Calculated properties

Q: What does DFT-PBEsol give for half-Heusler CuMgSb [F-43m] (-0.75% biaxial strain parallel to (001))?
A: The lowest optical phonon frequency at Γ (imaginary shown as negative) is 166.4 cm^-1.

Task: estimate the Stillinger-Weber (force field) result for ZnCdSSe [Pmm2].
Answer: lowest optical phonon frequency at Γ (imaginary shown as negative) 126.1 cm^-1

Task: estimate the SCAN result for Re2WO9 [P4/mmm].
Answer: mean density of states in a window of roughly ±0.4 eV centred on EF 0.153 states/eV per atom

Task: estimate the DFT-PBEsol result for V5TaCN5 [P3m1].
Answer: formation energy -1.0 eV atom⁻¹